GeCrTe3 (R-3), two-dimensional crystal, 2-layer slab | DFT-LDA | maximum site-projected spin moment: 3.038 Bohr magnetons
CdMnS2 (Pmn21) | GGA-PBE (remark: without LO-TO splitting) | highest Γ-point phonon frequency: 291 cm-1
FeB-type titanium monosilicide (Pnma), (100) surface plane, 9.7 Å thick | BLYP | theoretical E_g: 0.00 eV; vs experimental value: bulk TiSi (Pnma): band gap 0 eV (metallic, no gap)
ordered W0.5Mo0.5N (P3m1), neutral vacant Mo site (Va_Mo) (site 2 of 2), 32-atom simulation cell | DFT-LDA | N(E) within ~0.4 eV of E_F: 0.351 states/eV per atom
PtSi4 (P4/nbm), neutral Si-on-Pt antisite, 40-atom cell | r2SCAN meta-GGA | N(E) within ~0.4 eV of E_F: 0.330 states/eV per atom
GeTiO3 (R-3), two-dimensional crystal, 2-layer slab | rev-vdW-DF2 | cleavage energy: 0.19 J/m2
PtNiSi2 (Pmn21), (010) surface plane, 5.4 Å thick | GGA-PBEsol | density of states at the Fermi level: 0.688 states/eV per atom
MoW2O9 (Cmmm) | PBE+U | atomic volume: 15.3 Å³/atom
Al3BAs4 (R3m), (11-20) surface, 3.8 Å film | DFT-LDA | EA: 4.12 eV
ScZnAlO4 (R3m), (11-20) surface plane, 4.8 Å thick | SevenNet-l3i5 (machine-learned potential) | E_surf: 1.26 J/m2
SrZn2AsSb (P3m1), (11-20) surface plane, 8.7 Å thick | GGA-PBEsol | IP: 3.85 eV
orthorhombic tungsten diphosphide, (010) surface plane, 16.6 Å thick | GGA-PBE | E_surf: 1.43 J/m2